Crystal	Space group	System	Functional	Remark	Result
ferroelectric orthorhombic hafnium oxide	-	oxygen–hafnium divacancy	DFT-HSE06	the host may rearrange around v_Hf–v_O(+2); a lower state of v_Hf–v_O(+2) may be missing; v_Hf(0) can rearrange into a lower defect; the host may rearrange around v_Hf(0); v_Hf can rearrange into a lower defect	binding energy (positive if they attract) (Fermi level at the host's own trapped hole's level) 1.53 eV
potassium indium bromide KInBr$_3$	P$\bar{3}$	Se substituting for Br, Wyckoff site 6g, x = 0.09, y = 0.39, z = 0.12	r2SCAN+rVV10 with HSE06 band edges	-	transition level above valence band (+3/+2) 0.28 eV; transition level below conduction band (+3/+2) 3.05 eV; transition level above valence band (+2/+1) 0.53 eV; transition level below conduction band (+2/+1) 2.79 eV; transition level above valence band (0/-1) 1.80 eV; transition level below conduction band (0/-1) 1.52 eV
α-beryllium iodide	Ibam	vacant Be site	DFT-HSE06	-	transition level above valence band (+1/0) 0.31 eV; transition level below conduction band (+1/0) 4.47 eV; transition level above valence band (0/-1) 1.31 eV; transition level below conduction band (0/-1) 3.47 eV; transition level above valence band (-1/-2) 2.30 eV; transition level below conduction band (-1/-2) 2.48 eV
(102) AlCu$_2$BS$_4$ surface	I$\bar{4}$	S-terminated, with Cu$_2$AlBS$_2$ beneath, from the bulk band edges	DFT-r2SCAN	-	electron affinity 3.50 eV
Cu$_2$CdGeS$_4$ (copper cadmium germanium sulfide)	I$\bar{4}$2m	(103) facet, Cu-terminated, with S beneath, from the bulk band edges	DFT-r2SCAN	-	electron affinity 4.42 eV
Sr2In2O5	C2/m	(010) surface, ending in Sr2In2O5 over Sr2In2O5	DFT-r2SCAN	-	surface energy 1.04 J/m²
Ge2ON2	Cmc21	S on N's site	DFT-HSE06	-	transition level above valence band (+1/-1) 3.74 eV; transition level below conduction band (+1/-1) 0.69 eV
praseodymium aluminum germanide Pr$_2$AlGe$_6$	C2/m	(11$\bar{1}$) facet, terminated by 3 Ge, with 2 Pr beneath and, on the other side, terminated by 2 Ge, with Al beneath	DFT-r2SCAN	-	mean surface energy 0.85 J/m²; mean tensile surface stress averaged over directions 1.3 N/m